rev-vdW-DF2//r2SCAN+rVV10 run on hexafluorobutadiene adsorbed on α-cristobalite SiO2(101) with 4.9 F per nm², molecular adsorption, coverage 0.61 nm⁻² (remark: not checked against measurements) finished: adsorption energy, negative when adsorption is favourable = -0.34 eV
r2SCAN with HSE06 band edges run on cubic Ga7AlAs8 [F-43m, cubic], Si_i, alloy with an ordered atomic arrangement (remark: a further charge may be stable; a lower state may be missing) finished: lowest stable charge state q = 0.00 e
LAK on r2SCAN geometries run on amorphous Ga-Zn-O with Ga:Zn = 5:1, O atom (bonded to 2 Ga and 1 Zn; 2.07 Å from the defect) at an O vacancy (charge +2; the missing O was bonded to 3 Ga; nearest metals Ga at 1.5 Å, Ga at 2.0 Å, Ga at 2.8 Å, Ga at 3.0 Å and Ga at 3.4 Å) (remark: such values missed their lab check; a learned potential made the glass) finished: ¹⁷O quadrupole coupling C_Q (eQV_zz/h) = 6.05 MHz
LAK on r2SCAN geometries run on amorphous InGaZnO4 of low density (5.24 g/cm³), In atom (bonded to 6 O; 3.63 Å from the defect) at an O vacancy holding two H (charge 0; as two H on metals; the missing O was bonded to 1 In, 1 Ga and 1 Zn; nearest metals Ga at 1.7 Å, Zn at 2.0 Å, In at 2.6 Å, Zn at 3.0 Å and In at 3.6 Å) (remark: such values missed their lab check, which had only other elements; a learned potential made the glass; includes a lasting rearrangement of the glass) finished: ¹¹⁵In C_Q = 191 MHz
DFT (LDA) run on rutile TiO2 with 1 Gd for Ti and 1 Ta for Ti in 16 formula units, lowest arrangement found, stress-free, space group Cm, the ideal rutile cell's axes a ≤ b (remark: the same calculation in r2SCAN+rVV10 missed its lab check; the rutile cell can't hold a distortion that may lower it; functionals disagree on how polar it is; the cell is polar, so this may be a frozen ferroelectric's response; undoped rutile TiO2 comes out much too soft) finished: soft phonon frequency for polarization along a = 35 cm⁻¹, soft-mode frequency along the b axis = 35 cm⁻¹, soft TO mode frequency for E ∥ c = 40 cm⁻¹, soft-mode fraction of the ionic dielectric constant along a = 0.34, proportion of the ionic dielectric response along b arising from the soft phonon = 0.34, fractional soft-mode contribution to ε_ion along c = 0.86
CCSD(T) with measured sublimation enthalpies and rev-vdW-DF2's formation energy of the solid run on the reaction 3 Al(CH3CH(CH2)CH3)3(g) + Ni(CH2CHCH2)Cp(g) → NiAl(s) + Al(CH3CH(CH2)CH3)2Cp(g) + Al(CH3CH(CH2)CH3)2(CH2CHCH2)(g) + 5 CH3C(CH2)CH3(g) + 5/2 H2(g) finished: 298 K reaction enthalpy = 1.56 eV
rev-vdW-DF2//r2SCAN+rVV10 run on SrF2(111) facet, reaction Sr* + 2 F* + 2 iPrOH(g) → Sr vacancy + Sr(OiPr)2(g) + 2 HF(g) at a top Sr atom (originally bonded to 7 F), periodic surface cell, 1.29 nm² in area (remark: r2SCAN+rVV10 missed its lab check on which materials etch) finished: overall reaction energy, normalised to the number of atoms removed = 7.58 eV
collision theory for hard spheres 5 Å across run on the gas-phase reaction Hf(CH3O)(MeCp)2(CH3) + Si(O)(OSiH3)2 → Hf(OSi(CH3)(OSiH3)2)(CH3O)(MeCp)2, second reactant: a molecular model of a silanone, which is an Si=O; surface modeled: silica (remark: not checked against measurements; no saddle was found, and the real rate may be far lower) finished: log10 of an upper limit on the rate constant (cm³ molecule⁻¹ s⁻¹) at 100 °C in the high-pressure limit = -9.7, log10 of an upper limit on the rate constant (cm³ molecule⁻¹ s⁻¹) at 200 °C in the high-pressure limit = -9.6, log10 of an upper limit on the rate constant (cm³ molecule⁻¹ s⁻¹) at 300 °C in the high-pressure limit = -9.6, log10 of an upper limit on the rate constant (cm³ molecule⁻¹ s⁻¹) at 400 °C in the high-pressure limit = -9.5